When CuScO (R3) is calculated with r2SCAN, the ρ_calc is 5.24 g/cm³, the energy relative to competing phases is 112 meV/atom, the cohesive energy per atom is 5.72 eV/atom and the density of states at the Fermi level is 0.28 per eV per atom. We ran r2SCAN on BiFNiO2 (Cc) and found that its ρ_calc is 8.29 g/cm³, its energy relative to competing phases is 86 meV/atom and its cohesive energy per atom is 4.25 eV/atom. We ran r2SCAN+rVV10 on GeO5SiZn (C2/c) and found that its ρ_calc is 4.80 g/cm³, its energy relative to competing phases is 48 meV/atom and its cohesive energy per atom is 5.35 eV/atom. When CoFeO5V (Pnma) is calculated with r2SCAN+U, the ρ_calc is 3.99 g/cm³ and the energy relative to competing phases is 37 meV/atom. We ran r2SCAN+rVV10 on PdTe5 (P2/m) and found that its ρ_calc is 7.19 g/cm³, its energy relative to competing phases is 29 meV/atom, its cohesive energy per atom is 2.97 eV/atom and its density of states at the Fermi level is 0.38 per eV per atom. We ran r2SCAN on wurtzite AlN and found that its ρ_calc is 3.27 g/cm³, its energy relative to competing phases is -1623 meV/atom and its cohesive energy per atom is 5.82 eV/atom. As measured, it has a density of 3.26 g/cm³ (2H) and a cohesive energy of 5.76 eV per atom (heats of formation). When Cu2Ni3W (C2/m) is calculated with r2SCAN, the ρ_calc is 11.65 g/cm³, the energy relative to competing phases is 120 meV/atom, the cohesive energy per atom is 4.88 eV/atom and the density of states at the Fermi level is 0.52 per eV per atom. When Bi2O6Zn (P42/mnm) is calculated with r2SCAN, the ρ_calc is 8.35 g/cm³, the energy relative to competing phases is 48 meV/atom and the cohesive energy per atom is 3.62 eV/atom. When Au2Ga2O4Si (Cm) (spin polarisation off) is calculated with r2SCAN, the ρ_calc is 7.13 g/cm³ and the cohesive energy per atom is 4.82 eV/atom. When Co13Cu5Y6 (Amm2) is calculated with r2SCAN, the ρ_calc is 7.54 g/cm³, the energy relative to competing phases is 33 meV/atom, the cohesive energy per atom is 4.52 eV/atom and the density of states at the Fermi level is 0.49 per eV per atom. We ran r2SCAN+U on Cu5Ga6MnO13 (P-6m2) and found that its ρ_calc is 6.04 g/cm³, its energy relative to competing phases is 62 meV/atom and its density of states at the Fermi level is 0.01 per eV per atom. We ran r2SCAN+rVV10 on Co3In2P4 (P-4m2) and found that its ρ_calc is 5.46 g/cm³, its energy relative to competing phases is 300 meV/atom, its cohesive energy per atom is 3.96 eV/atom and its density of states at the Fermi level is 0.52 per eV per atom. When FeLiO7P2 (P21) is calculated with r2SCAN+U, the ρ_calc is 3.04 g/cm³ and the energy relative to competing phases is -26 meV/atom. We ran r2SCAN on Cu2O4Zr (P-1) and found that its ρ_calc is 6.11 g/cm³, its energy relative to competing phases is 87 meV/atom and its cohesive energy per atom is 5.51 eV/atom. We ran r2SCAN+rVV10 on BiO6PtTi (P312) and found that its ρ_calc is 8.71 g/cm³, its energy relative to competing phases is 258 meV/atom, its cohesive energy per atom is 4.95 eV/atom and its density of states at the Fermi level is 0.45 per eV per atom. We ran r2SCAN+rVV10 on Mo2O7Sn (Pnna) and found that its ρ_calc is 6.06 g/cm³, its energy relative to competing phases is 62 meV/atom, its cohesive energy per atom is 5.56 eV/atom and its density of states at the Fermi level is 0.28 per eV per atom. When AlN5Sr3W (P-1) is calculated with r2SCAN, the ρ_calc is 5.36 g/cm³, the energy relative to competing phases is 76 meV/atom and the cohesive energy per atom is 5.29 eV/atom. We ran r2SCAN+rVV10 on Ag5S3 (P-1) and found that its ρ_calc is 6.74 g/cm³, its energy relative to competing phases is 39 meV/atom and its cohesive energy per atom is 3.20 eV/atom. When LiCuAl2Te4 (I-4) is calculated with r2SCAN+rVV10, the ρ_calc is 4.69 g/cm³, the energy relative to competing phases is 10 meV/atom and the cohesive energy per atom is 3.51 eV/atom. We ran r2SCAN on Ag4AlO6V (Pmn21) and found that its ρ_calc is 5.83 g/cm³ and its energy relative to competing phases is 122 meV/atom. When C5A3 (Al6Ca5O14) is calculated with r2SCAN, the ρ_calc is 3.06 g/cm³, the energy relative to competing phases is 0 meV/atom and the cohesive energy per atom is 6.18 eV/atom. In experiments on it, the density is 3067 kg/m³, or 3.067 g/cm³ (X-ray density). We ran r2SCAN+U on FeO6Sc3 (P-6m2) and found that its ρ_calc is 4.02 g/cm³ and its energy relative to competing phases is 137 meV/atom. We ran r2SCAN on In2IrO5 (Pnma) and found that its ρ_calc is 8.59 g/cm³, its energy relative to competing phases is 139 meV/atom, its cohesive energy per atom is 4.64 eV/atom and its density of states at the Fermi level is 0.21 per eV per atom. When Bi2IrO6 (R-3) is calculated with r2SCAN, the ρ_calc is 9.88 g/cm³, the energy relative to competing phases is 124 meV/atom, the cohesive energy per atom is 4.13 eV/atom and the density of states at the Fermi level is 0.42 per eV per atom. When Ge2MgSr (Pnma) is calculated with r2SCAN, the ρ_calc is 4.45 g/cm³, the cohesive energy per atom is 3.34 eV/atom and the density of states at the Fermi level is 0.212 per eV per atom. We ran r2SCAN+rVV10 on SrIF (P4/nmm) and found that its ρ_calc is 4.90 g/cm³, its energy relative to competing phases is -61 meV/atom and its cohesive energy per atom is 4.60 eV/atom. We ran r2SCAN on NZn2 (P-6m2) and found that its ρ_calc is 6.30 g/cm³, its energy relative to competing phases is 30 meV/atom, its cohesive energy per atom is 2.57 eV/atom and its density of states at the Fermi level is 0.06 per eV per atom. When F3Mn (C2/c) is calculated with r2SCAN+U, the ρ_calc is 3.67 g/cm³ and the energy relative to competing phases is -82 meV/atom. When F3Mn (C2/c) is measured, the density is 3.701 g/cm³ (monoclinic, VF3 type, powder, 291 K, X-ray diffraction). When Cu2F5NO2 (C2/c) is calculated with r2SCAN+rVV10, the ρ_calc is 3.92 g/cm³, the energy relative to competing phases is 44 meV/atom and the cohesive energy per atom is 3.58 eV/atom. When NiO4V2 (Imma) is calculated with r2SCAN+U, the ρ_calc is 5.05 g/cm³ and the energy relative to competing phases is 41 meV/atom. When HfLaO5Sc (Pbam) is calculated with r2SCAN, the ρ_calc is 6.66 g/cm³, the energy relative to competing phases is 58 meV/atom and the cohesive energy per atom is 7.36 eV/atom. We ran r2SCAN on CoPtSi (Pnma) and found that its ρ_calc is 12.53 g/cm³, its energy relative to competing phases is 77 meV/atom, its cohesive energy per atom is 5.49 eV/atom and its density of states at the Fermi level is 0.37 per eV per atom.